First-principles data

Compound; Space group; Theory; Formation energy [eV atom⁻¹]
KNaNi2O4 (potassium sodium nickel oxide); Cmcm; r2SCAN+U; -1.28